TaOs (Pm-3m)
functional: r2SCAN
ΔHf: -0.26 eV/atom

NiTi2V2N3 (P21/m)
functional: r2SCAN
ΔHf: -1.34 eV/atom

CrSi2 (I4/mmm)
functional: PBEsol
ΔHf: -0.48 eV/atom
measured: CrSi2 (P6222): formation enthalpy = -23.1 kcal/mol (298 K)

SnN2O6 (P21)
functional: r2SCAN+rVV10
ΔHf: -0.74 eV/atom

WTc2O6 (P42/mnm)
functional: r2SCAN+U
ΔHf: -1.84 eV/atom

Ti3CTe (Pnma)
functional: r2SCAN+rVV10
ΔHf: -0.77 eV/atom

Ge2TaSe4 (P3m1)
functional: r2SCAN+rVV10
ΔHf: -0.52 eV/atom

U2IrZn3 (R-3m)
functional: r2SCAN
ΔHf: -0.29 eV/atom

Mn3BeB16 (P2/m)
functional: r2SCAN
ΔHf: -0.10 eV/atom

CuAl2VN4 (I-42m)
functional: r2SCAN
ΔHf: -1.02 eV/atom

MgCdZnO3 (P61)
functional: r2SCAN
ΔHf: -1.88 eV/atom

Au2TaF3 (P1)
functional: r2SCAN
ΔHf: -2.05 eV/atom

LiCoAs (P4/nmm)
functional: r2SCAN
ΔHf: -0.47 eV/atom

Ta5C3 (R-3m)
functional: r2SCAN
ΔHf: -0.70 eV/atom

Ga3Ge2 (P21/m)
functional: r2SCAN
ΔHf: 0.06 eV/atom

Cs10MoAs14O3SI2 (P1), non-spin-polarized
functional: r2SCAN+rVV10
ΔHf: -0.99 eV/atom

BiAl3O6 (P-31m)
functional: r2SCAN+rVV10
ΔHf: -2.72 eV/atom

HfNiAs2 (P-6m2)
functional: r2SCAN+rVV10
ΔHf: -0.73 eV/atom

Zn3VO5 (P21)
functional: r2SCAN+U
ΔHf: -1.90 eV/atom

Mn8Cu3Ga5 (P4/mmm)
functional: r2SCAN
ΔHf: -0.17 eV/atom

Cu2OF2 (Fddd)
functional: r2SCAN+U+rVV10
ΔHf: -1.36 eV/atom

SiTeO5 (P-3c1)
functional: r2SCAN+rVV10
ΔHf: -1.87 eV/atom

CeMnNi4 (F-43m)
functional: r2SCAN
ΔHf: -0.31 eV/atom

TlMg2OsO6 (R3)
functional: HSE06
ΔHf: -1.58 eV/atom

Sr3ZrO5 (Pnma)
functional: r2SCAN
ΔHf: -3.24 eV/atom

Ag4WTe4 (P-1)
functional: r2SCAN+rVV10
ΔHf: -0.06 eV/atom

BaMgTaN3 (C2/c), non-spin-polarized
functional: r2SCAN
ΔHf: -1.32 eV/atom

Sr2O(O3) (Cm)
functional: r2SCAN
ΔHf: -1.90 eV/atom
measured: Sr2O(O3) (tetragonal, I4/mmm): formation enthalpy = -2.214 eV/atom (298 K)

Te2S3 (P3221)
functional: r2SCAN+rVV10
ΔHf: 0.05 eV/atom

Ca3YAlSb4 (Pnma), non-spin-polarized
functional: r2SCAN
ΔHf: -1.06 eV/atom

GeMo2N4 (Cm)
functional: r2SCAN
ΔHf: -0.39 eV/atom

Ti2Ru5B3 (Pnma)
functional: r2SCAN
ΔHf: -0.61 eV/atom